First-principles data

[PBEsol on HSE06 geometries] hexagonal gallium nitride, Li(Ga)-Mn(Ga), charge -2, spin 2, about Cs symmetry, nucleus: Ga with 4 N at 1.89 to 1.97 Å, 3.13 Å from the atom with the most spin, mean of 2 alike: e²qQ/h for ⁶⁹Ga = -20.6 MHz, site spin magnetisation (Voronoi-cell integration) = 0.010 electrons